r2SCAN gives Au₂CuSn (P4/mmm) a density of states within about 0.2 eV of the Fermi level of 0.295 states/eV per atom and a mean Fermi velocity of 10.94 10⁵ m/s.
optB88-vdW gives Cs₂TeCl₄Br₂ (I4/mmm) (remark: without LO-TO splitting) a highest zone-center phonon of 248 cm⁻¹.
PBEsol predicts that Co₃Al₂Si (P4/mmm) (spins alternating (100) planes) has a volume of 11.0 Å³ per atom.
r2SCAN-L gives CaMgCo4 (F-43m) a volume of 14.3 Å³ per atom.
PBEsol predicts that Ba2ScMoO6 (Fm-3m) (remark: doubtful) has an extinction coefficient at 193 nm of 0.920.
PET-OMat-S (machine-learned potential) gives Mg3ZnPb2S4Se2 (P1) (-0.75% biaxial strain in the (001) plane) a volume of 26.9 Å³ per atom.
PBEsol predicts that Cu₂C₂N₂SeS (Pm) has a hole mass (harmonic mean over directions) of 0.545 m_e.
LDA predicts that LiBi₂NbO₆ (R3) (R3 order with 50% unlike pairs) (remark: doubtful: it includes the strain energy of another functional's geometry) has an energy relative to the R3 order with 71% unlike pairs of 14.39 meV/atom.